DFT results

rev-vdW-DF2//r²SCAN+rVV10 predicts that the reaction Al* + 3 F* + 2 C2H6(g) → Al vacancy + AlF(C2H5)2(g) + 2 HF(g) at a top Al atom (originally bonded to 6 F) on sixfold-coordinated site on the α-AlF<sub>3</sub> (01-12) surface (1.92 nm² cell) (remark: r2SCAN+rVV10 missed its lab check on which materials etch) has an overall reaction energy per atom removed of 8.63 eV.